Within ωB97M-V//ωB97X-D3(BJ), gaseous LaCl2(NHtBu) (name: (tert-butylamido)dichlorolanthanum) (remark: not checked against measurements) is found to have an ionisation energy (vertical) of 8.57 eV, an AIE (cation rearranges) of 7.79 eV, a vertical first electron affinity of 0.75 eV, an adiabatic electron affinity of 0.87 eV and a first VDE of the corresponding monoanion of 0.97 eV.

gaseous Nb(O)HEt2 (name: diethylhydridooxoniobium) was studied in B2GP-PLYP-D3(BJ)//ωB97X-D3(BJ) (remark: not checked against measurements), where its ionisation energy (vertical) equals 8.80 eV, its AIE (cation rearranges) equals 7.06 eV, its adiabatic electron affinity (AEA) for forming the rearranged anion equals 0.63 eV and its VDE of the rearranged anion equals 1.04 eV.

gaseous PtHMe(cod) (name: (1,5-cyclooctadiene)hydrido(methyl)platinum) was studied in ωB97M-V//ωB97X-D3(BJ) (remark: not checked against measurements), where its ionisation energy (vertical) equals 7.93 eV and its adiabatic IP equals 7.77 eV.

Within PBE0-D3(BJ)//ωB97X-D3(BJ), gaseous PdF(hfac) (name: fluoro(hexafluoroacetylacetonato)palladium) (remark: not checked against measurements) is found to have an ionisation energy (vertical) of 10.00 eV, an adiabatic IP of 9.84 eV, a vertical first electron affinity of 2.62 eV, an adiabatic electron affinity of 3.16 eV and a first VDE of the corresponding monoanion of 3.96 eV.